Ir6/W(110), lowest-lying isomer found, unreacted with the support; PBEsol (remark: the same calculation in r2SCAN+rVV10 missed its lab check); −E$_{form}$ per atom of the adsorbed cluster, relative to isolated adatoms (positive = stable): 0.28 eV; energy required to detach a single atom from the cluster onto the bare surface as an isolated adatom: 0.35 eV; per-atom energy with the bulk metal as zero: -0.33 eV; E$_b$ = (E$_{slab}$ + n E$_{atom}$ − E$_{cluster}$/slab)/n: 8.71 eV; fragmentation energy into adsorbed clusters of 4 and 2 atoms: 0.74 eV; fragmentation energy into adsorbed clusters of 3 and 3 atoms: 0.80 eV
a 6-atom Cu cluster on bare bixbyite In2O3(111), lowest form found, unreacted with the surface; PBEsol (remark: the same calculation in r2SCAN+rVV10 missed its lab check); −E$_{form}$ per atom of the adsorbed cluster, relative to isolated adatoms (positive = stable): 0.08 eV; energy required to detach a single atom from the cluster onto the bare surface as an isolated adatom: 0.46 eV; per-atom energy with the bulk metal as zero: 0.97 eV; E$_b$ = (E$_{slab}$ + n E$_{atom}$ − E$_{cluster}$/slab)/n: 3.11 eV; fragmentation energy into adsorbed clusters of 3 and 3 atoms: 0.81 eV
supported Mo3 cluster on SiO$_2$(101) in the α-cristobalite phase, terminated with 4.9 Si-H groups/nm², lowest-lying isomer found, unreacted with the support; r2SCAN+rVV10 (remark: this method missed its lab check; rests on an intact structure that is metastable against reacting with the surface); −E$_{form}$ per atom of the adsorbed cluster, relative to isolated adatoms (positive = stable): 1.44 eV; energy required to detach a single atom from the cluster onto the bare surface as an isolated adatom: 1.77 eV; per-atom energy with the bulk metal as zero: 4.31 eV; E$_b$ = (E$_{slab}$ + n E$_{atom}$ − E$_{cluster}$/slab)/n: 1.68 eV
Re_4 cluster on the clean α-Al$_2$O$_3$(0001) surface, lowest-lying isomer found, unreacted with the support; PBEsol (remark: the same calculation in r2SCAN+rVV10 missed its lab check); −E$_{form}$ per atom of the adsorbed cluster, relative to isolated adatoms (positive = stable): 3.78 eV; energy required to detach a single atom from the cluster onto the bare surface as an isolated adatom: 5.17 eV; per-atom energy with the bulk metal as zero: 3.52 eV; E$_b$ = (E$_{slab}$ + n E$_{atom}$ − E$_{cluster}$/slab)/n: 5.27 eV; fragmentation energy into adsorbed clusters of 2 and 2 atoms: 4.26 eV
cluster of 5 Au atoms on the clean β-Si$_3$N$_4$(0001) surface, lowest-lying isomer found, unreacted with the support; PBEsol (remark: the same calculation in r2SCAN+rVV10 missed its lab check; the surface is metastable, as it has a lower form); −E$_{form}$ per atom of the adsorbed cluster, relative to isolated adatoms (positive = stable): 0.68 eV; energy required to detach a single atom from the cluster onto the bare surface as an isolated adatom: 0.69 eV; per-atom energy with the bulk metal as zero: 0.38 eV; E$_b$ = (E$_{slab}$ + n E$_{atom}$ − E$_{cluster}$/slab)/n: 3.36 eV; fragmentation energy into adsorbed clusters of 3 and 2 atoms: 0.18 eV
a 5-atom Au cluster on Cu(100), lowest form found, unreacted with the surface; r2SCAN+rVV10 (remark: this method missed its lab check; a larger cell may hold a lower, longer shape); −E$_{form}$ per atom of the adsorbed cluster, relative to isolated adatoms (positive = stable): 0.13 eV; energy required to detach a single atom from the cluster onto the bare surface as an isolated adatom: 0.22 eV; per-atom energy with the bulk metal as zero: -0.09 eV; E$_b$ = (E$_{slab}$ + n E$_{atom}$ − E$_{cluster}$/slab)/n: 3.91 eV; fragmentation energy into adsorbed clusters of 3 and 2 atoms: 0.15 eV
cluster of 3 silver atoms on a (0001)-oriented 4H-SiC substrate passivated with one H per uppermost Si atom, lowest-lying isomer found, unreacted with the support; rev-vdW-DF2 (remark: the same calculation in r2SCAN+rVV10 missed its lab check); −E$_{form}$ per atom of the adsorbed cluster, relative to isolated adatoms (positive = stable): 0.87 eV; energy required to detach a single atom from the cluster onto the bare surface as an isolated adatom: 0.88 eV; per-atom energy with the bulk metal as zero: 1.64 eV; E$_b$ = (E$_{slab}$ + n E$_{atom}$ − E$_{cluster}$/slab)/n: 1.12 eV
Co4 cluster adsorbed on clean MgO(100), lowest-lying isomer found, unreacted with the support; r2SCAN+rVV10 (remark: this method missed its lab check); −E$_{form}$ per atom of the adsorbed cluster, relative to isolated adatoms (positive = stable): 1.04 eV; energy required to detach a single atom from the cluster onto the bare surface as an isolated adatom: 1.87 eV; E$_b$ = (E$_{slab}$ + n E$_{atom}$ − E$_{cluster}$/slab)/n: 2.64 eV; fragmentation energy into adsorbed clusters of 2 and 2 atoms: 2.34 eV
4-atom Cu cluster adsorbed on Cl-passivated Si(100)-2×1, one Cl bonded to every dimer atom, lowest-lying isomer found, unreacted with the support; rev-vdW-DF2 (remark: the same calculation in r2SCAN+rVV10 missed its lab check; an atom lies within the surface; rests on an intact structure that is metastable against reacting with the surface); −E$_{form}$ per atom of the adsorbed cluster, relative to isolated adatoms (positive = stable): 0.63 eV; energy required to detach a single atom from the cluster onto the bare surface as an isolated adatom: 0.88 eV; per-atom energy with the bulk metal as zero: 1.21 eV; E$_b$ = (E$_{slab}$ + n E$_{atom}$ − E$_{cluster}$/slab)/n: 2.39 eV; fragmentation energy into adsorbed clusters of 2 and 2 atoms: 0.94 eV
a 4-atom Rh cluster on bare TiN(111), ending in Ti, lowest form found, unreacted with the surface; PBEsol (remark: the same calculation in r2SCAN+rVV10 missed its lab check; includes a change of the slab's own moment; a larger cell may hold a lower, longer shape; the slab's magnetism may be an artefact); −E$_{form}$ per atom of the adsorbed cluster, relative to isolated adatoms (positive = stable): 0.11 eV; energy required to detach a single atom from the cluster onto the bare surface as an isolated adatom: 0.13 eV; per-atom energy with the bulk metal as zero: -0.52 eV; E$_b$ = (E$_{slab}$ + n E$_{atom}$ − E$_{cluster}$/slab)/n: 7.19 eV; fragmentation energy into adsorbed clusters of 2 and 2 atoms: 0.24 eV
a 6-atom Pd cluster on bare θ-TaN(0001), ending in Ta, lowest form found, unreacted with the surface; RPBE (remark: the same calculation in r2SCAN+rVV10 missed its lab check; a larger cell may hold a lower, longer shape); −E$_{form}$ per atom of the adsorbed cluster, relative to isolated adatoms (positive = stable): -0.09 eV; energy required to detach a single atom from the cluster onto the bare surface as an isolated adatom: -0.33 eV; E$_b$ = (E$_{slab}$ + n E$_{atom}$ − E$_{cluster}$/slab)/n: 4.25 eV; fragmentation energy into adsorbed clusters of 4 and 2 atoms: -0.29 eV; fragmentation energy into adsorbed clusters of 3 and 3 atoms: -0.33 eV
a 3-atom Au cluster on Ru(0001), with a quarter layer of O in hcp hollows (2×2), lowest form found, unreacted with the surface; RPBE (remark: the same calculation in r2SCAN+rVV10 missed its lab check); −E$_{form}$ per atom of the adsorbed cluster, relative to isolated adatoms (positive = stable): 0.07 eV; energy required to detach a single atom from the cluster onto the bare surface as an isolated adatom: 0.23 eV; per-atom energy with the bulk metal as zero: 0.25 eV; E$_b$ = (E$_{slab}$ + n E$_{atom}$ − E$_{cluster}$/slab)/n: 2.21 eV
Au_3 on tetragonal W$_2$N (β-Mo$_2$N type), clean (001) surface, lowest-lying isomer found, unreacted with the support; PBEsol (remark: the same calculation in r2SCAN+rVV10 missed its lab check; the surface is metastable, as it has a lower form; the flat form isn't level); −E$_{form}$ per atom of the adsorbed cluster, relative to isolated adatoms (positive = stable): -0.19 eV; energy required to detach a single atom from the cluster onto the bare surface as an isolated adatom: 0.69 eV; per-atom energy with the bulk metal as zero: -0.27 eV; E$_b$ = (E$_{slab}$ + n E$_{atom}$ − E$_{cluster}$/slab)/n: 4.00 eV
Ir5 cluster adsorbed on clean GaN(10$\bar{1}$0), lowest-lying isomer found, unreacted with the support; r2SCAN+rVV10 (remark: this method missed its lab check; a larger cell may hold a lower, longer shape); −E$_{form}$ per atom of the adsorbed cluster, relative to isolated adatoms (positive = stable): 1.60 eV; energy required to detach a single atom from the cluster onto the bare surface as an isolated adatom: 2.10 eV; per-atom energy with the bulk metal as zero: 2.19 eV; E$_b$ = (E$_{slab}$ + n E$_{atom}$ − E$_{cluster}$/slab)/n: 5.38 eV; fragmentation energy into adsorbed clusters of 3 and 2 atoms: 1.86 eV
a 2-atom Mn cluster on bare Ge(100), with buckled dimers (p(2×2)), lowest form found, including any reaction with the surface; r2SCAN+rVV10 (remark: this method missed its lab check; an atom lies within the surface; it reacts with the surface, and a lower structure may well be missing; its magnetic state differs between methods); −E$_{form}$ per atom of the adsorbed cluster, relative to isolated adatoms (positive = stable): 0.09 eV
cluster of 2 Mo atoms on a MoS$_2$ monolayer, lowest-lying isomer found, unreacted with the support; r2SCAN+rVV10 (remark: this method missed its lab check; rests on an intact structure that is metastable against reacting with the surface); −E$_{form}$ per atom of the adsorbed cluster, relative to isolated adatoms (positive = stable): 0.90 eV; energy required to detach a single atom from the cluster onto the bare surface as an isolated adatom: 1.81 eV; per-atom energy with the bulk metal as zero: 3.93 eV; E$_b$ = (E$_{slab}$ + n E$_{atom}$ − E$_{cluster}$/slab)/n: 2.06 eV
Ir_2 cluster on a 1T-SnS$_2$ monolayer, lowest-energy configuration found, surface reaction allowed; rev-vdW-DF2 (remark: the same calculation in r2SCAN+rVV10 missed its lab check; it reacts with the surface, and a lower structure may well be missing); −E$_{form}$ per atom of the adsorbed cluster, relative to isolated adatoms (positive = stable): 0.73 eV; per-atom energy with the bulk metal as zero: 0.80 eV; E$_b$ = (E$_{slab}$ + n E$_{atom}$ − E$_{cluster}$/slab)/n: 6.91 eV
Sn4 cluster adsorbed on clean AlN(10$\bar{1}$0), lowest-lying isomer found, unreacted with the support; rev-vdW-DF2 (remark: the same calculation in r2SCAN+rVV10 missed its lab check); −E$_{form}$ per atom of the adsorbed cluster, relative to isolated adatoms (positive = stable): 0.55 eV; energy required to detach a single atom from the cluster onto the bare surface as an isolated adatom: 0.84 eV; fragmentation energy into adsorbed clusters of 2 and 2 atoms: 1.25 eV
3-atom Rh cluster on bare Si0.5Ge0.5(100), with buckled dimers (p(2×2)), lowest-energy configuration found, surface reaction allowed; rev-vdW-DF2 (remark: the same calculation in r2SCAN+rVV10 missed its lab check; an atom lies within the surface; may include a change of the surface itself; it reacts with the surface, and a lower structure may well be missing); −E$_{form}$ per atom of the adsorbed cluster, relative to isolated adatoms (positive = stable): 0.79 eV
cluster of 2 Ru atoms on a WSe$_2$ monolayer, lowest-lying isomer found, unreacted with the support; rev-vdW-DF2 (remark: the same calculation in r2SCAN+rVV10 missed its lab check; rests on an intact structure that is metastable against reacting with the surface; a cluster changed between flat and heaped in this method; the flat form isn't level); −E$_{form}$ per atom of the adsorbed cluster, relative to isolated adatoms (positive = stable): 0.39 eV; energy required to detach a single atom from the cluster onto the bare surface as an isolated adatom: 0.77 eV; per-atom energy with the bulk metal as zero: 4.25 eV; E$_b$ = (E$_{slab}$ + n E$_{atom}$ − E$_{cluster}$/slab)/n: 2.91 eV
a 5-atom Rh cluster on Ta(110), lowest form found, unreacted with the surface; RPBE (remark: the same calculation in r2SCAN+rVV10 missed its lab check); −E$_{form}$ per atom of the adsorbed cluster, relative to isolated adatoms (positive = stable): -0.09 eV; energy required to detach a single atom from the cluster onto the bare surface as an isolated adatom: -0.10 eV; per-atom energy with the bulk metal as zero: -1.08 eV; E$_b$ = (E$_{slab}$ + n E$_{atom}$ − E$_{cluster}$/slab)/n: 6.07 eV; fragmentation energy into adsorbed clusters of 3 and 2 atoms: 0.03 eV
Mo3 cluster adsorbed on clean ZrN(100), lowest-lying isomer found, unreacted with the support; r2SCAN+rVV10 (remark: this method missed its lab check); −E$_{form}$ per atom of the adsorbed cluster, relative to isolated adatoms (positive = stable): 1.01 eV; energy required to detach a single atom from the cluster onto the bare surface as an isolated adatom: 1.43 eV; per-atom energy with the bulk metal as zero: 2.29 eV; E$_b$ = (E$_{slab}$ + n E$_{atom}$ − E$_{cluster}$/slab)/n: 3.70 eV
Au2 cluster adsorbed on clean GaAs(110), lowest-lying isomer found, unreacted with the support; r2SCAN+rVV10 (remark: this method missed its lab check); −E$_{form}$ per atom of the adsorbed cluster, relative to isolated adatoms (positive = stable): 0.48 eV; energy required to detach a single atom from the cluster onto the bare surface as an isolated adatom: 0.96 eV; per-atom energy with the bulk metal as zero: 0.87 eV; E$_b$ = (E$_{slab}$ + n E$_{atom}$ − E$_{cluster}$/slab)/n: 2.95 eV
Nb_3 on one layer of hexagonal BN (h-BN), lowest-lying isomer found, unreacted with the support; rev-vdW-DF2 (remark: the same calculation in r2SCAN+rVV10 missed its lab check); −E$_{form}$ per atom of the adsorbed cluster, relative to isolated adatoms (positive = stable): 3.17 eV; energy required to detach a single atom from the cluster onto the bare surface as an isolated adatom: 5.16 eV; per-atom energy with the bulk metal as zero: 3.13 eV